Calculated properties

Zn3CdSe2Te2 (P-4m2, no. 115) by MACE-MPA-0 (machine-learned potential) → average volume per atom 28 Å³ per atom
PtSeTe (P3m1, no. 156) by PBE+D3(BJ) → average volume per atom 22 Å³ per atom
CuYLaO4 (Aem2, no. 39) by DFT (PBE) → electronic density of states near the Fermi level (within about 0.4 eV) 0.160 states/eV per atom
rocksalt gallium monophosphide by DFT (PBEsol) → calculated density 5.073 g cm⁻³, average nearest-neighbor distance 2.545 angstrom, length of lattice vector a 5.090 angstrom, closest interatomic contact involving gallium 2.545 angstrom; vs expt.: GaP (cubic -43m, F-43m): density = 4130 kg/m³